Crystal & Symmetry & System & Functional & Remark & Result \\
\hline
superlattice of alternating rutile TiO$_{2}$ and HfO$_{2}$ layers in the (100) orientation & - & 3 and 1 cation planes in turn, stress-free, space group P2 & DD-PBE0 on r²SCAN+rVV10 geometries & not checked against measurements & computed E$_{g}$ 3.5 eV \\
substrate-free HfO$_{2}$ film 8 cation layers thick, cut parallel to the (101) plane of the tetragonal P42/nmc crystal & - & indexed on a 3.6 × 3.6 × 5.2 Å cell, in-plane lattice relaxed, with areas as cut, bare & r²SCAN+rVV10 & not checked against measurements; the film left that phase as it relaxed, and what it became depends on the search & effective coordination number in cation layer 1 from the surface, averaged over both faces 6.4; effective coordination number in cation layer 2 from the surface, averaged over both faces 6.7; effective coordination number in cation layer 3 from the surface, averaged over both faces 6.6; effective coordination number in cation layer 4 from the surface, averaged over both faces 6.6 \\
a-Al$_{2}$O$_{3}$ (7.2 OH/nm²) & - & reaction W(CO)6 → W(CO)5* + CO, 1.11 nm² cell & optB88-vdW//r²SCAN+rVV10 & not checked against measurements; one patch of a glass that a learned potential made; other bonds change too; the slab has a lower form & reaction energy before product desorption, relative to the separated reactants -0.21 eV; energy of the separated products relative to the separated reactants 0.06 eV; desorption energy E$_{des}$ of the gas-phase product 0.27 eV \\
substitutional Ta on the W site with an adjacent H adatom in freestanding single-layer 2H-WSe$_{2}$ & - & - & rev-vdW-DF2 & the same atoms are lower as another defect; a lower bound, as the guest's own compounds aren't counted; not checked against measurements & E$_{form}$ (neutral, W-rich, Ta ref. bcc Ta, H ref. H$_{2}$ gas) 0.01 eV; E$_{form}$ (neutral, Se-rich, Ta ref. bcc Ta, H ref. H$_{2}$ gas) -1.47 eV \\
first transition state for Si–O bond cleavage in Si(OSiH$_{3}$)$_{2}$F-OSiH$_{3}$ (SiO$_{2}$ cluster model) by H$_{2}$SO$_{4}$ in water & - & 3 further explicit waters, etchant at 1 mol/L, its parts already together, associative path; at this point: Si-O forms & B3LYP-D4/C-PCM & - & distance between the central Si and the leaving O 1.639 Å; abs(ν$_{imag}$) 89 1/cm; internuclear distance of the nascent Si–O bond 2.200 Å; bond angle between the attacking and departing groups 80 deg \\
gas-phase reaction GeCl3(StBu) → GeCl3 + StBu & - & - & r²SCAN-D4//PBE0-D3(BJ) & not checked against measurements & bond dissociation enthalpy (BDE) at 298 K 282.5 kJ mol⁻¹ \\
cubic GaAs & - & Ru incorporated on the Ga sublattice, charge +1, no free-carrier scattering, 1e20 defects/cm³ & PBEsol (partly with r²SCAN force constants) + T-matrix and Boltzmann transport & the same calculation in r2SCAN missed its lab check on dopants that give free carriers; the defect's scattering is probably a little low; from a small supercell, whose images affect the defect strongly & average inverse relaxation time for phonon-defect scattering at 0.5 THz (force-constant change ΔK only) 0.011 ns⁻¹; average inverse relaxation time for phonon-defect scattering at 1 THz (force-constant change ΔK only) 0.24 ns⁻¹; average inverse relaxation time for phonon-defect scattering at 1.5 THz (force-constant change ΔK only) 3.1 ns⁻¹; average inverse relaxation time for phonon-defect scattering at 2 THz (force-constant change ΔK only) 16 ns⁻¹; average inverse relaxation time for phonon-defect scattering at 3 THz (force-constant change ΔK only) 32 ns⁻¹; average inverse relaxation time for phonon-defect scattering at 4 THz (force-constant change ΔK only) 6.8 ns⁻¹ \\
Ge dangling bond (Ge_3≡Ge•) with added H near the Al$_{2}$O$_{3}$/Ge(001) interface & - & 0.3 Å into the Ge from interface 1, the upper (001) face of Ge against Al2O3 & HISS & one site in one model; shallow levels aren't counted; a lower structure may be missing & stable charge state throughout the Ge band gap 0.00 e \\
interstitial O in amorphous In-Ga-Zn oxide (In:Ga:Zn = 3:1:1) & - & at a site where it rests at charge 0 as a peroxide ion, with O bonded to Ga at 2.08 Å, In at 2.11 Å, and O bonded to In at 2.18 Å, In at 2.24 Å, In at 2.43 Å & r2SCAN & a learned potential made the glass; not checked against measurements, and a related check on crystals missed; the RPA puts such levels lower in energy; one site in one model & E$_{c}$ − ε(2-/0) 0.75 eV \\
sinoite (Si$_{2}$ON$_{2}$) & - & F incorporated on the N sublattice & HSE06 & - & upper limit of the stable charge-state range 2 e; minimum stable charge state -2 e \\
Al & Fm$\bar{3}$m & [011]-oriented step edge on the (100) face, unreconstructed, one layer high, from the vicinal (5 -1 1) surface with terraces 7.1 Å wide, for the Al atom with 8 neighbours within 3.41 Å & PBEsol & - & displacement Δz from the ideal bulk site along the outward normal of the vicinal surface -0.01 Å; average relative bond-length change Δd/d$_{bulk}$ -0.3 % \\
OH on P's site in free-standing monolayer phosphorene & - & - & HSE06 & - & ground-state charge for electron chemical potential at midgap 0.00 e; only thermodynamically stable charge state 0.00 e \\
an isolated pair of neutral H and Bi atoms & - & lowest electronic state found, spin-unrestricted & scalar-relativistic r²SCAN & - & ⟨S**2⟩ at r = 0.3 Å 2.01; ⟨S**2⟩ at r = 0.35 Å 2.01; ⟨S**2⟩ at r = 0.4 Å 2.01; ⟨S**2⟩ at r = 0.45 Å 2.01; ⟨S**2⟩ at r = 0.5 Å 2.01; ⟨S**2⟩ at r = 0.6 Å 2.01 \\
the gas-phase dissociation AsOI → AsO + I & - & - & CCSD(T)//ωB97X-D3(BJ) & not checked against measurements & bond dissociation energy (BDE) at 0 K 2.10 eV \\
ScNi & Pm$\bar{3}$m & - & RPBE & not checked against measurements & λ$_{ep}$ 0.248; λ$_{tr}$ 0.289; ω$_{ln}$ (log-averaged phonon frequency) 14.8 meV \\
alpha-quartz SiO$_{2}$ & P3$_{2}$21 & P incorporated on the Si sublattice complexed with the H interstitial, in its lowest form at each charge & HSE06 & not checked against measurements & relaxation volume in charge state 0 2.7 Å3; formation energy sensitivity to equibiaxial tensile strain in the (001) plane for the defect with charge 0, ∂E$_{form}$/∂ε -4 meV/%; strain sensitivity of the defect formation energy under [100] uniaxial tensile stress, signed minimum over orientations (q = 0) -31 meV/%; strain sensitivity of the defect formation energy under [100] uniaxial tensile stress, signed maximum over orientations (q = 0) 32 meV/% \\
one Li interstitial in carbon-doped oxide (SiCOH) with one in four bridges being CH$_{2}$ & - & charge +1, mean over cells & RPA on r²SCAN's orbitals & not checked against measurements; the glass is a bond-switching model; from 1 of 3 cells & change from r2SCAN in the barrier to migrate 10 Å from the lowest site 0.03 eV \\
InGaZnO$_{4}$ & P2/m & Sn incorporated on the In sublattice complexed with an In vacancy, Ga and Zn ordered in rows, charge -2, on the In site with 6 O at 2.15 to 2.21 Å and the In site with 6 O at 2.17 to 2.23 Å, atom: Sn with 6 O at 1.99 to 2.19 Å, part of the defect & HSE06 ΔSCF on r²SCAN geometries & such values missed their lab check, which had only other elements & Sn 3d BE shift referenced to the tin-on-gallium defect with charge +1 -1.49 eV \\
gas-phase electron-impact dissociative ionization Sn(SH)$_{3}$ + e⁻ → SH⁺ + Sn(SH)$_{2}$ + 2e⁻ & - & - & PBE0-D3(BJ)//ωB97X-D3(BJ) & not checked against measurements & minimum energy thermochemically required for the reaction at 0 K 11.69 eV \\
the Σ9 (111)/(-1-15)[1-10] asymmetric tilt grain boundary in diamond-cubic Ge & - & - & HSE06 & not checked against measurements & separation work 1.72 J m⁻² \\
amorphous SiBCN containing 8 atomic percent hydrogen (modeled as Si$_{28}$B$_{24}$N$_{54}$C$_{8}$H$_{10}$) & - & reaction Si-N + H2O → Si-OH + H-N of one molecule with one Si-N bond, at one 1.74 Å bond picked as typical, with the attacked Si bonded to 4 N, and the leaving N to 1 B and 2 Si at angles of 116° and 121° to the bond & rev-vdW-DF2 on r²SCAN+rVV10 geometries & the same calculation in r2SCAN+rVV10 missed its lab check on reaction energies; the glass is a bond-switching model; other bonds change too; this glass's gap and easiest reactions may be those of defects; the attacked bond doesn't fully break & reaction energy ΔE referenced to the isolated molecule and the bare glass, negative if favorable 0.67 eV \\
Si-terminated hexagonal MoSi$_{2}$(10$\bar{1}$1) with an adsorbed layer of NO & - & 1.07 nm² cell & RPBE//rev-vdW-DF2 & not checked against measurements; the surface itself rearranges; at best metastable in rev-vdW-DF2; a structure isn't fully relaxed & E$_{ads}$ per adsorbate at 10.3 nm⁻² (average, negative = bound) -0.88 eV \\
orthorhombic-phase (100) Hf$_{0.5}$Zr$_{0.5}$O$_{2}$ on top of a-SiO$_{2}$ & - & O atom (bonded to 1 Si at 1.61 Å and 1 Hf at 2.10 Å with an angle of 128°; 4.9 Å from the defect's centre; 0.7 Å into the amorphous SiO2 from the interface) at an O vacancy (charge 0; 0.4 Å into the orthorhombic Hf0.5Zr0.5O2 from the interface) in a stack & HSE06 ΔSCF & atoms' shifts narrowly missed their lab check; one small model of the interface; the alloy is an ordered stand-in & E$_{B}$(O 1s, with defect) − E$_{B}$(O 1s, same atom without defect) 0.04 eV \\
polar orthorhombic (Pca21) ZrO$_{2}$ with Mn on 9.38% of the cation sites and compensating vacancies on 4.69% of the O sites & - & stress-free, one quasi-random Zr29Mn3O61 cell, single domain, axis 1 the long one and 3 along the polarization as counted from fluorite & r²SCAN+rVV10 & not checked against measurements; a more distorted form of the stress-free polar phase is lower & piezoelectric strain coefficient d$_{33}$ -1.0 pm/V; piezoelectric strain coefficient d$_{31}$ 2.0 pm/V; piezoelectric strain coefficient d$_{32}$ -3.1 pm/V; piezoelectric strain coefficient d$_{15}$ 3.6 pm/V; piezoelectric strain coefficient d$_{24}$ 14.4 pm/V; effective thin-film piezoelectric constant d33,f, clamped in plane, along c -1.55 pm/V \\
Si(100)-(2×1) with the dangling bond of each dimer atom saturated by H & - & band of the rock of CH3 bonded to Si (mixed with the antisymmetric Si-C stretch of CH3 bonded to Si; the 2nd highest in wavenumber of 3 such; 2 modes per cell) at the reacting site after the step Si-H* + SiMe3Cl → Si-SiMe3* + HCl, 1.2 nm² cell & rev-vdW-DF2 & the product may have lower forms & intensity-weighted mean harmonic frequency 730 1/cm \\
interstitial Sn in amorphous Al$_{2}$O$_{3}$ & - & charge +2, mean over cells & r2SCAN & a learned potential made the glass & Bader charge of tin (Sn) at the saddle point of the diffusion hop 1.38 e; total spin magnetic moment at the top of the migration barrier 0 μ_B; nearest-neighbor distance of Sn at the transition state of migration 2.05 Å; strain energy of the amorphous host at the migration saddle point 5.92 eV \\
Al_Ru in Ru(0001)/a-SiO$_{2}$/Ru(0001) (O excess of 1.1 nm⁻²) & - & in the electrode's outer plane at interface 1, at a site bonded to 1 O + 9 Ru, 10.5×10¹³ per cm² & LAK & one site in one model; not checked against measurements & E$_{f}$ at the electrode Fermi level, relative to fcc Al and hcp Ru -1.55 eV \\
clean (110) facet of rutile-structured TiO$_{2}$ & - & etch step PF3(g) → F (on 1 Ti) + PF2 (on 1 O and 1 Ti) (PF3 breaking its P-F bond), 1.15 nm² cell & ωB97M-V//r²SCAN+rVV10 & not checked against measurements; sensitive to the slab's thickness & E(TS) − E(adsorbed state) 1.03 eV; energy of the transition state relative to the isolated reactants 0.35 eV; backward reaction barrier 2.12 eV; effective barrier, defined as the largest rise from any state to a later state 1.03 eV \\
amorphous Si$_{3}$N$_{4}$, surface groups: 4.3 NH$_{2}$/nm² + 4.3 NH/nm² & - & bis(ethylcyclopentadienyl)ruthenium adsorbed on a full inhibitor layer of dichlorodimethylsilane (bound by SiMe2Cl2 + H* → SiC2H6Cl* + HCl; 2.6 per nm²), less one molecule per cell,, 1.16 nm² cell, gas at 10 Pa & transition-state theory on ωB97M-V//r²SCAN+rVV10 & not checked against measurements; one patch of a glass that a learned potential made; the slab has a lower form; with estimated vibrations & log10 of the fractional coverage of physisorbed or chemisorbed intact molecules in equilibrium with the gas at 250 °C, not counting reactions -4.8 \\
gas-phase ion-pair formation e⁻ + SnMe3(CF3) → SnMe3⁺ + CF3⁻ + e⁻ & - & - & B2GP-PLYP-D3(BJ)//ωB97X-D3(BJ) & not checked against measurements & minimum energy thermochemically required for the reaction at 0 K 7.64 eV \\
reaction Mo(PhEt)2* → Mo(PhEt)* + PhEt* on Mo(110) & - & PhEt: ethylbenzene & rev-vdW-DF2 & this method missed its lab check; the path may rise further; only an estimate, as no saddle converged & activation barrier relative to the adsorbed reactant 1.08 eV; apparent activation energy relative to the gas-phase reactant -1.12 eV \\
Ir & Fm$\bar{3}$m & unsupported 0.77-nm-thick nanosheet with (100) faces, made, 4 atomic layers, with 6.7 F atoms/nm² adsorbed in an ordered layer on the top face & RPBE on rescaled r²SCAN geometries & - & electronic density of states D(E$_{F}$) per atom of the conducting material 1.43 states/(eV atom) \\